Computed values

crystal & symmetry & case & method & remark & result & expt. \\
\hline
ZnSeF & C2 & +2.4% biaxial strain in the (001) plane, other dimensions held & optB86b-vdW & - & calculated band gap 1.7 eV & - \\
BaPdAgGa & R3m & - & HISS+SOC & - & calculated band gap 0.0 eV & - \\
ZnNi$_{2}$Ga & Fm-3m & - & r2SCAN & - & DOS within ~0.2 eV of E$_{F}$ 0.530 states/eV per atom; average Fermi velocity 6.013 10⁵ m/s & - \\
NiPt$_{2}$Au$_{9}$ & C2/m & - & HSE06 & - & calculated band gap 0.0 eV & - \\
Ti$_{4}$Ru$_{3}$In & P4/mmm & - & r2SCAN+rVV10 & doubtful: it includes the strain energy of another functional's geometry & formation enthalpy -0.6 eV/atom & - \\
WCo & P4/mmm & - & OFR2 & - & V/N 13 Å3/atom & - \\
Al$_{2}$Si$_{2}$O$_{7}$ & C2/m & - & HSE06+BSE & - & n(589 nm) with excitonic effects 1.754 & Al2Si2O7 (high-pressure phase): refractive index = 1.757 (at 589 nm, mean index, synthesised above about 100 kbar, possible OH content) \\
lead(II) tungstate (PbWO$_{4}$) & Cmcm & - & PET-MAD-S 1.6 (machine-learned potential) & - & lowest zone-centre optic mode frequency (negative when imaginary) -247.5 cm⁻¹ & - \\
Sc$_{3}$SbTe$_{2}$ & Immm & - & HISS+SOC & - & calculated band gap 0.0 eV & - \\
MoFe$_{3}$Si$_{2}$ & P4/mmm & uniaxial strain ∥ [001]: +0.8% & HISS & - & V/N 11 Å3/atom & - \\
Ca$_{3}$Zn$_{3}$S$_{5}$Se & P3m1 & - & PBEsol & - & CBM effective mass 0.21 m₀ & - \\
CdZn$_{3}$S$_{3}$Se & Pmm2 & - & r2SCAN & - & V/N 22 Å3/atom & - \\
Pb$_{4}$CdTe$_{5}$ & I4/mmm & - & PBEsol & without LO-TO splitting & highest phonon wavenumber at q = 0 (without LO–TO splitting) 125 cm⁻¹ & - \\
YCuAl5 & P4/mmm & - & HSE06 & doubtful: it includes the strain energy of another functional's geometry & formation enthalpy -0.3 eV/atom & - \\
Ba4Si2Se3S5 & P1 & - & HSE06 & - & calculated band gap 3.5 eV & - \\
B2 rhodium aluminide & Pm-3m & - & PBEsol & - & V/N 13 Å3/atom & - \\
Sr$_{2}$NiGe & R3m & - & OFR2 & - & DOS within ~0.2 eV of E$_{F}$ 0.881 states/eV per atom; average Fermi velocity 2.542 10⁵ m/s & - \\
HfVGa & P4/nmm & - & PBEsol & - & DOS within ~0.4 eV of E$_{F}$ 0.863 states/eV per atom & - \\
Ti$_{2}$NbAl$_{3}$ & Cmmm & - & PET-MAD-S 1.6 (machine-learned potential) & - & lowest zone-centre optic mode frequency (negative when imaginary) 209.4 cm⁻¹ & - \\
SrPdH$_{6}$ & R-3m & uniaxial strain ∥ [0001]: -2.25% & revPBE0 & - & calculated direct gap E$_{g}$,dir 4.190 eV & - \\
CdN6 & C2 & - & HSE06 & - & max. Γ phonon freq. (computed cell) 2237 cm⁻¹ & - \\
MoNb5N6 & P-6m2 & - & MACE-MPA-0 (machine-learned potential) & - & bulk modulus K 328 GPa & - \\
NaLi$_{3}$Br$_{4}$ & Pm-3m & - & LDA & - & orientationally averaged electronic relative permittivity ε$_{r}$,∞ 3.474; polarization-averaged long-wavelength refractive index 1.864; signed birefringence (n$_{ε}$ − n$_{ω}$) 0.000 & - \\
Fe$_{4}$CoNiB$_{4}$ & C2/m & - & PET-OMat-S (machine-learned potential) & - & bulk modulus K 227 GPa & - \\